r²SCAN gives HfNa3F8 (space group #63) a total magnetic moment per atom of 0.00 μB per atom.

r²SCAN gives In5Hf4Sc (space group #123) a total magnetic moment per atom of 0.06 μB per atom.

r²SCAN gives MgNbTeO6 (space group P-31c) a total magnetic moment per atom of 0.11 μB per atom.

r2SCAN+rVV10 gives PuNp2K3S6 (space group #12) a total magnetic moment per atom of 1.08 μB per atom.

r²SCAN gives In4NbTi5 (space group #123) a total magnetic moment per atom of 0.13 μB per atom.

r2SCAN+U predicts that OsCuBa2O6 (space group #139) has a total magnetic moment per atom of 0.28 μB per atom.

r²SCAN gives Zr4Cr2Ge5 (space group Ibam) a total magnetic moment per atom of 0.00 μB per atom.

r2SCAN+rVV10 predicts that K6NbAs4 (space group P63mc) has a total magnetic moment per atom of 0.09 μB per atom.